Simulation summary

1. Pd2LaEuSb2 (space group P-3m1, #164): PBEsol+U density of states within about 0.2 eV of the Fermi level 0.477 states/eV per atom, spin polarisation near the Fermi level 9.41 %, largest spin moment on one atom 6.729 μB
2. AlHf4B2Te (space group P-6m2, #187): HSE06 density of states within about 0.2 eV of the Fermi level 0.332 states/eV per atom
3. Hf4CN3 (space group Pm-3m): LDA density of states within about 0.2 eV of the Fermi level 0.262 states/eV per atom
4. BaSrIrGa (space group R3m): r2SCAN+rVV10 density of states within about 0.2 eV of the Fermi level 0.753 states/eV per atom, mean Fermi velocity 2.648 10⁵ m/s
5. TaSi3CGe3 (space group R3m, #160): r2SCAN+SOC density of states within about 0.2 eV of the Fermi level 0.366 states/eV per atom
6. Mo3W5 (space group P-4m2, #115): WC (remark: doubtful) density of states within about 0.2 eV of the Fermi level 0.463 states/eV per atom
7. AgAu2SrGe (space group Imm2, #44): LDA density of states within about 0.2 eV of the Fermi level 0.435 states/eV per atom
8. V2Ti2CN3 (space group Pm, #6): HISS density of states within about 0.2 eV of the Fermi level 0.177 states/eV per atom
9. RuV5 (space group Cmmm, #65), +1.5% biaxial strain in (100), no Poisson relaxation: PBEsol density of states within about 0.2 eV of the Fermi level 1.013 states/eV per atom, energy relative to the unstrained cell 8.887 meV/atom, mean in-plane stress, positive in tension 6.957 GPa
10. Ru3Ti2Y (space group P4/mmm, #123): r2SCAN density of states within about 0.2 eV of the Fermi level 0.325 states/eV per atom
11. AlPd5Ge (space group P4/mmm, #123), constrained to the Pd5SnGe lattice: LDA density of states within about 0.2 eV of the Fermi level 0.372 states/eV per atom
12. Ni3InSn2 (space group P6/mmm), -1.5% biaxial strain in the (0001) plane: vdW-DF-cx density of states within about 0.2 eV of the Fermi level 0.410 states/eV per atom, energy relative to the unstrained cell 5.686 meV/atom, mean in-plane stress, positive in tension -3.904 GPa
13. Cd4SSe2Te (space group R3m, #160): optB88-vdW density of states within about 0.2 eV of the Fermi level 0.191 states/eV per atom
14. GaZnBa (space group P63/mmc, #194), constrained to the SrZnGa lattice: AM05 density of states within about 0.2 eV of the Fermi level 0.983 states/eV per atom
15. Si4GeSn3 (space group Cmm2, #35), +4.5% biaxial strain in (001), no Poisson relaxation: PBEsol density of states within about 0.2 eV of the Fermi level 0.051 states/eV per atom, energy relative to the unstrained cell 42.56 meV/atom, mean in-plane stress, positive in tension 5.409 GPa
16. SrMg4 (space group I4/m): HSE12 density of states within about 0.2 eV of the Fermi level 0.394 states/eV per atom